Calculated properties

Crystal, Case, Theory, Remark, ΔG(lower → upper point) at T = 25 °C using the barrier-determining pair from ωB97M-V [kJ/mol]
the aqueous oxidation of the Ge-H bond of Ge(GeH3)2(OH)-H (a cluster model of germanium) by HO2⁻, "3 further explicit waters, etchant at 1 mol/L, one-step oxidation", B3LYP-D4/C-PCM, "this method missed its lab check; B3LYP-D4 and ωB97M-V disagree, so the saddle may be misplaced; ωB97M-V's barriers for Ge and SiGe are far above those from measured etch rates", 90.7
"acidic Si–O hydrolysis (cluster: Si(OSiH3)3-OH, model for: SiO2, etchant: aq. H3O⁺)", "3 further explicit waters, etchant at 1 mol/L, associative path", B3LYP-D4/C-PCM, "this method missed its lab check; probably too high, as the hydronium must stay beside the bond", 81.6
"rupture of the Hf–N linkage of Hf(OH)3-NH2, a molecular model of the oxidised hafnium nitride surface, by the F⁻ anion in aqueous medium", "3 further explicit waters, etchant at 1 mol/L, a path on which the metal first binds the new group", B3LYP-D4/C-PCM, "this method missed its lab check; the metal has fewer neighbors than in many solids, so may react far more easily than its film; the metal may hold too few waters; ωB97M-V's barriers on metals are below measured ones", 42.2
splitting of the silicon model compound Si(SiH3)F2-SiH3 at the Si-Si bond by HF in water, "6 further explicit waters, etchant at 1 mol/L, associative path", B3LYP-D4/C-PCM, "this method missed its lab check; B3LYP-D4 and ωB97M-V disagree, so the saddle may be misplaced", 106.4
the aqueous cleavage of the Si-N bond of Si(NHSiH3)2(NH2)-NHSiH3 (a cluster model of silicon nitride) by OH⁻, "3 further explicit waters, etchant at 1 mol/L, associative path", B3LYP-D4/C-PCM, this method missed its lab check; ωB97M-V's Si-N barriers are far below those from measured etch rates, 74.2
the aqueous cleavage of the Si-O bond of Si(OSiH3)2(OH)-OSiH3 (a cluster model of SiO2) by water (helped by F⁻), "3 further explicit waters, etchant at 1 mol/L, associative path", B3LYP-D4/C-PCM, this method missed its lab check, 78.4
"aqueous Si(OH)3-OSiH3 + F⁻ reaction (Si–O cleavage, SiO2 cluster model)", "4 further explicit waters, etchant at 1 mol/L, associative path", B3LYP-D4/C-PCM, this method missed its lab check, 68.7
Ge–F bond rupture in [GeF4-F]⁻ on reaction with OH⁻ under aqueous conditions, "3 further explicit waters, etchant at 1 mol/L, associative path", B3LYP-D4/C-PCM, this method missed its lab check; continuum solvation is poor at so high a charge, 58.9
the aqueous cleavage of the Ge-Sn bond of GeH2(OH)-SnH3 (a cluster model of GeSn) by water, "3 further explicit waters, in pure water, direct path with no adduct", B3LYP-D4/C-PCM, this method missed its lab check, 118.7
the aqueous cleavage of the Si-O bond of Si(CH2NH2)(OH)2-OSiH3 (a cluster model of a low-k film or a silane's monolayer) by HF with H3O⁺, "3 further explicit waters, etchant at 1 mol/L, its parts already together, associative path", B3LYP-D4/C-PCM, this method missed its lab check, 41.6
aqueous cleavage of the Si-Cl bond of Si(SiH3)3-Cl (a cluster model of silicon after a halogen's etch) by water (helped by F⁻), "3 further explicit waters, etchant at 1 mol/L, direct path with no adduct", B3LYP-D4/C-PCM, "this method missed its lab check; rough, as its top isn't a saddle", 45.9
In–Sb bond cleavage in InCl2(H2O)-SbH2 (a cluster model of InSb) by OH⁻ in aqueous solution, "3 further explicit waters, etchant at 1 mol/L, hydrolysis", B3LYP-D4/C-PCM, "this method missed its lab check; the metal has fewer neighbors than in many solids, so may react far more easily than its film; the metal may hold too few waters; ωB97M-V's barriers on metals are below measured ones", 142.2